DFT results

1. Ir3Zn in I4/mmm, Ga-on-Zn substitution (GaZn), 1 in 8: DFT (r2SCAN) substitutional energy -0.36 eV
2. CuNiP in F-43m, Co-on-Ni substitution (CoNi), 1 in 8: mBEEF (remark: doubtful: it includes the strain energy of another functional's geometry) substitutional energy 0.24 eV
3. ordered WSe0.75Te1.25 in P3m1, As-on-Te substitution (AsTe) (site 3 of 5), 1 in 15: SOGGA11 (remark: doubtful: it includes the strain energy of another functional's geometry) substitutional energy 0.73 eV
4. ordered W0.75Mo0.25S0.75Te1.25 in P1, Cl-on-S substitution (ClS) (site 3 of 3), 1 in 6: rVV10 substitutional energy 1.06 eV
5. ordered Ta0.5Nb0.5W2 in P-3m1, Ti-on-Ta substitution (TiTa), 1 in 6: DFT (r2SCAN) substitutional energy 0.10 eV
6. TiAu4 in C2/m, Ni-on-Au substitution (NiAu), 1 in 24: hybrid DFT (HSE06) substitutional energy -0.17 eV
7. HfGa7 in Fm-3m, Si substituting for Ga (next to 12 Ga), 1 in 28: hybrid DFT (HSE06) (remark: doubtful: it includes the strain energy of another functional's geometry) substitutional energy 0.82 eV
8. K2NaIrCl6 in I4/m, S-on-Cl substitution (SCl) (2-fold site), 1 in 18: DFT (PBEsol) substitutional energy 1.98 eV
9. D03-ordered Fe3Al, Li-on-Fe substitution (LiFe) (next to 8 Fe), 1 in 24: DFT (PBEsol) substitutional energy 1.18 eV
10. CaTaAs2 in R-3m, P substituting for As, 1 in 14: SevenNet-l3i5 (machine-learned potential) substitutional energy -0.65 eV
11. Cs4KCuO2Se in P4/mmm, Br substituting for Se, 1 in 4: hybrid DFT (HSE06) substitutional energy 0.15 eV
12. Ta3W2 in I4/mmm, Nb-on-W substitution (NbW), 1 in 10: DFT (r2SCAN) substitutional energy 0.28 eV
13. TaWGeSi3 in P4mm, vanadium-on-W substitution, 1 in 4: hybrid DFT (HSE06) substitutional energy -0.37 eV
14. Ti4TaAl2C3 in R3m, Cl-on-C substitution (ClC) (site 3 of 3), 1 in 12: DFT (PBEsol) substitutional energy 1.08 eV
15. L12 Mn3Ge in Pm-3m, Sn-on-Mn substitution (SnMn), 1 in 24: hybrid DFT (HSE06) (remark: doubtful: it includes the strain energy of another functional's geometry) substitutional energy -0.83 eV
16. Pt3NiAl2 in C2/m, Ag substituting for Pt (next to 6 Al, 2 Ni and 4 Pt), 1 in 18: DFT (r2SCAN) substitutional energy 1.60 eV